First-principles data

low-density a-InGaZnO₄ (ρ = 4.75 g/cm³), Ga atom (bonded to 4 O; 3.93 Å from the defect) at an O vacancy holding one H (charge +1; as H on metal; the missing O was bonded to 2 In and 1 Zn; nearest metals In at 2.1 Å, Zn at 2.5 Å, In at 2.6 Å, Zn at 2.9 Å and Zn at 3.7 Å); DFT (r2SCAN) (remark: not checked against measurements; a learned potential made the glass; without the cell's charged background, about 0.2 eV higher per unit of positive charge; with the core hole its sign may differ); initial-state Ga 1s binding-energy shift (relative to its element's mean in the defect-free film) 0.59 eV; initial-state Ga 1s binding-energy shift (relative to the same atom without the defect) 0.15 eV
amorphous Ga-Zn-O with Ga:Zn = 5:1, Ga atom (bonded to 5 O; 3.81 Å from the defect) at an O vacancy holding one H (charge -1; as H on metal; the missing O was bonded to 2 Ga and 1 Zn; nearest metals Ga at 1.2 Å, Ga at 1.8 Å, Zn at 2.5 Å, Ga at 3.3 Å and Ga at 3.3 Å); DFT (r2SCAN) (remark: not checked against measurements; a learned potential made the glass; metals trap two of the electrons, and in HSE06 such forms are almost never as stable as charge +1; without the cell's charged background, about 0.2 eV higher per unit of positive charge; with the core hole its sign may differ); initial-state Ga 1s binding-energy shift (relative to its element's mean in the defect-free film) -0.15 eV; initial-state Ga 1s binding-energy shift (relative to the same atom without the defect) 0.01 eV
amorphous In-Ga-Zn oxide (In:Ga:Zn = 1:2:1), Ga atom (neighbours O at 1.82, 1.83, 1.91 and 1.94 Å; nearest metal Zn at 3.16 Å), defect-free, quenched sample 4; DFT (r2SCAN) (remark: not checked against measurements; a learned potential made the glass); initial-state Ga 1s binding-energy shift (relative to its element's mean in the defect-free film) 0.31 eV
non-crystalline Ga₂O₃, Ga atom (bonded to 4 O; 2.73 Å from the defect) at an O vacancy (charge +2; the missing O was bonded to 2 Ga; nearest metals Ga at 2.4 Å, Ga at 2.7 Å, Ga at 3.0 Å, Ga at 3.3 Å and Ga at 3.5 Å); DFT (r2SCAN) (remark: not checked against measurements; a learned potential made the glass; without the cell's charged background, about 0.2 eV higher per unit of positive charge; with the core hole its sign may differ); initial-state Ga 1s binding-energy shift (relative to its element's mean in the defect-free film) 0.59 eV; initial-state Ga 1s binding-energy shift (relative to the same atom without the defect) 0.41 eV
amorphous In-Ga-O with In:Ga = 1:5, Ga atom (bonded to 6 O; 3.71 Å from the defect) at an O vacancy (charge +2; the missing O was bonded to 2 In and 2 Ga; nearest metals Ga at 2.0 Å, In at 2.4 Å, In at 3.0 Å, Ga at 3.1 Å and In at 3.3 Å); DFT (r2SCAN) (remark: not checked against measurements; a learned potential made the glass; includes a lasting rearrangement of the glass; without the cell's charged background, about 0.2 eV higher per unit of positive charge; with the core hole its sign may differ); initial-state Ga 1s binding-energy shift (relative to its element's mean in the defect-free film) 0.05 eV; initial-state Ga 1s binding-energy shift (relative to the same atom without the defect) 0.12 eV
amorphous In-Ga-Zn oxide (In:Ga:Zn = 2:1:1), Ga atom (bonded to 4 O; 2.33 Å from the defect) at an O vacancy holding two H (charge +2; as one H on metal and a hydroxyl; the missing O was bonded to 1 In, 1 Ga and 2 Zn; nearest metals In at 1.8 Å, Zn at 2.0 Å, Zn at 2.2 Å, Ga at 2.4 Å and Zn at 3.6 Å); DFT (r2SCAN) (remark: not checked against measurements; a learned potential made the glass; without the cell's charged background, about 0.2 eV higher per unit of positive charge; with the core hole its sign may differ); initial-state Ga 1s binding-energy shift (relative to its element's mean in the defect-free film) 0.61 eV; initial-state Ga 1s binding-energy shift (relative to the same atom without the defect) 0.37 eV
amorphous In-Ga-Zn oxide (In:Ga:Zn = 1:3:6), Ga atom (neighbours O at 1.84, 1.90 and 1.91 Å; H at 1.56 Å; nearest metal Zn at 2.91 Å; 1.56 Å from the defect) at an O vacancy holding one H (charge +1; as H on metal; the missing O was bonded to 1 In, 1 Ga and 1 Zn; nearest metals Ga at 2.0 Å, Zn at 2.3 Å, In at 2.7 Å, Zn at 3.3 Å and Zn at 3.5 Å); DFT (r2SCAN) (remark: not checked against measurements; a learned potential made the glass; includes a lasting rearrangement of the glass; without the cell's charged background, about 0.2 eV higher per unit of positive charge; with the core hole its sign may differ); initial-state Ga 1s binding-energy shift (relative to its element's mean in the defect-free film) 0.30 eV; initial-state Ga 1s binding-energy shift (relative to the same atom without the defect) 0.02 eV
amorphous In-Ga oxide (In:Ga = 1:2), Ga atom (bonded to 4 O; 2.80 Å from the defect) at interstitial H (charge +1; as a hydroxyl; nearest metals Ga at 2.3 Å, In at 2.5 Å, Ga at 2.7 Å, Ga at 2.8 Å and In at 3.1 Å); DFT (r2SCAN) (remark: not checked against measurements; a learned potential made the glass; without the cell's charged background, about 0.2 eV higher per unit of positive charge; with the core hole its sign may differ); initial-state Ga 1s binding-energy shift (relative to its element's mean in the defect-free film) 0.22 eV; initial-state Ga 1s binding-energy shift (relative to the same atom without the defect) -0.04 eV
amorphous In-Ga-Zn-O (In:Ga:Zn = 2:1:2), Ga atom (bonded to 4 O; 3.51 Å from the defect) at an O vacancy (charge 0; the missing O was bonded to 3 In and 1 Ga; nearest metals Ga at 1.6 Å, In at 1.9 Å, In at 2.4 Å, In at 2.4 Å and Ga at 3.5 Å); DFT (r2SCAN) (remark: not checked against measurements; a learned potential made the glass; with the core hole its sign may differ); initial-state Ga 1s binding-energy shift (relative to its element's mean in the defect-free film) -0.12 eV; initial-state Ga 1s binding-energy shift (relative to the same atom without the defect) 0.02 eV
amorphous In-Ga-Zn-O (In:Ga:Zn = 1:3:2), Ga atom (bonded to 4 O; 3.93 Å from the defect) at interstitial H (charge -1; as H on metal; nearest metals Zn at 1.8 Å, In at 1.8 Å, Ga at 2.6 Å, Zn at 2.9 Å and Zn at 3.0 Å); DFT (r2SCAN) (remark: not checked against measurements; a learned potential made the glass; usually not the lowest form at this charge; without the cell's charged background, about 0.2 eV higher per unit of positive charge; with the core hole its sign may differ); initial-state Ga 1s binding-energy shift (relative to its element's mean in the defect-free film) -0.07 eV; initial-state Ga 1s binding-energy shift (relative to the same atom without the defect) 0.03 eV